Calculated properties

When the gas-phase reaction CoCp2 + Si(OH)(NH2)3 → Co(OSi(NH2)3)Cp + CpH (second reactant: a molecular model of a silanol on nitride; surface modeled: silicon nitride) is calculated with PW6B95-D3(BJ)//ωB97X-D3(BJ) (remark: not checked against measurements; the saddle lies below the separated products; another of the model's groups binds in the highest saddle, which may lie too low), the enthalpy of activation at 298 K relative to the separated reactants on the quartet path is 52.7 kJ/mol.
We ran HSE06 on interstitial W in AlSb [F-43m] (remark: a lower state may be missing; a charge may not be stable; this method missed its lab check) and found that its upper limit of the stable charge-state range is 2 e.
When SiH2OC(CH3)(CHC(CH3)(O)) adsorbed at the IrSi(011) facet terminated by silicon atoms (cell edges ordered b < a < c) is calculated with r2SCAN+rVV10//rev-vdW-DF2 (remark: the same calculation in rev-vdW-DF2 missed its lab check; some starts fell apart, so it may be short-lived), the formation energy relative to CH4(g), H2O(g), SiH4(g) and H2(g) is 1.74 eV.
We ran r2SCAN on TaAl3 [I4/mmm, no. 139] (D022 structure, in tension along [110], other stresses relaxed) and found that its lateral strain normal to both the tensile axis and [001] at 15% elongation is -1.1 %, its lateral strain normal to both the tensile axis and [001] at 17.5% elongation is -1.1 %, its lateral strain normal to both the tensile axis and [001] at 20% elongation is -1.2 % and its lateral strain normal to both the tensile axis and [001] at 22.5% elongation is -1.3 %.
When tetragonal (P4mm) KNbO3(001) sandwiched between NbO2-terminated SrNbO3(001) electrodes under short-circuit conditions (17 cation planes thick, ending in KO, cubic perovskite SrNbO3 strained to fit the film, abrupt single-domain model, polarity named as it started, planes counted from the interface that the polarization points away from) is calculated with r2SCAN+rVV10 (remark: not checked against measurements; the film lost most of its polarization as it relaxed), the average Bader charge of the cations in cation plane 1 is 0.83 e, the average Bader charge of the cations in cation plane 2 is 2.80 e, the average Bader charge of the cations in cation plane 3 is 0.83 e, the average Bader charge of the cations in cation plane 4 is 2.83 e, the average Bader charge of the cations in cation plane 5 is 0.83 e and the average Bader charge of the cations in cation plane 6 is 2.83 e.
When the Li–N complex (Li_Ga–N_O) in β-Ga2O3 [C2/m, no. 12] (most favourable atomic arrangement for each defect charge) is calculated with HSE06 (remark: not checked against measurements), the ΔV_rel (q = +2, E_F = E_V) is 4.4 Å^3 and the defect relaxation volume in charge state +2 at E_F = E_CBM is 19.3 Å^3.
When the Al–Au complex (Al_Si–Au_Si) in Si (N↑ − N↓ equivalent to 2 μB at q = 0 and 1 μB at q = -1) is calculated with DD-r2SCAN (remark: the spin is unsure), the configuration coordinate displacement ΔQ for the 0/-1 transition is 2.22 amu^½ Å and the largest atom displacement on changing charge state, 0/-1 is 0.12 Å.
When gaseous HfF(NMe2)2 (name: bis(dimethylamido)fluorohafnium) is calculated with ωB97M-V without VV10//ωB97X-D3(BJ) (remark: not checked against measurements), the isotropic static electronic polarizability is 18.3 Å^3.
We ran LAK on r2SCAN geometries on an O atom (bonded to 3 Ga; 2.84 Å from the defect) at an O vacancy (charge +2; the missing O was bonded to 2 In and 2 Zn; nearest metals Zn at 2.2 Å, Zn at 2.7 Å, In at 2.9 Å, Ga at 3.1 Å and Ga at 3.1 Å) in amorphous In-Ga-Zn-O (In:Ga:Zn = 3:1:1) (remark: such values missed their lab check; a learned potential made the glass) and found that its electric quadrupole coupling constant C_Q of the O-17 nucleus is 5.01 MHz.
We ran transition-state theory on r2SCAN+rVV10 on one NH3 molecule in low-density SiO2 glass (bottleneck geometry for a single cell: centre to nearest atom of the empty glass 2.74 Å, ring composition 8 Si and 8 O, shortest guest–glass separation H···O 2.21 Å) (remark: not checked against measurements; the glass is a bond-switching model; the top is approximate, as no saddle converged; uncertain by an order of magnitude or more; a real film may be far more permeable) and found that its base-10 logarithm of the gas permeability of that cell in mol/(m·s·Pa) at 200 °C in the dilute limit is -13.6, its base-10 logarithm of the gas permeability of that cell in mol/(m·s·Pa) at 400 °C in the dilute limit is -13.8 and its base-10 logarithm of the gas permeability of that cell in mol/(m·s·Pa) at 900 °C in the dilute limit is -13.8.
When the reaction [C5H7O2]* + Ru(tmm)(CO)3 → [C5H7O2]Ru(tmm)(CO)2* + CO (Ru(tmm)(CO)3 = tricarbonyl(trimethylenemethane)ruthenium) at a full inhibitor layer of acetylacetone (enol) (bound by Hacac → C5H7O2* + ½ H2; 2.5 per nm²), less one molecule per cell, on clean Ru(0001) surface (1.57 nm² supercell) is calculated with r2SCAN+rVV10 (remark: not checked against measurements; other bonds change too), the reaction energy with the products still adsorbed, referenced to the separated reactants is -0.92 eV and the ΔE, separated reactants → separated products is -0.30 eV.
When the product complex of the gas-phase ligand exchange Ni(CH2CHCH2)Cp + AlH3 → NiH(CH2CHCH2) + AlH2Cp (singlet state) is calculated with PW6B95-D3(BJ)//ωB97X-D3(BJ) (remark: not checked against measurements), the enthalpy change from the free reactants at 298 K is -113.7 kJ/mol.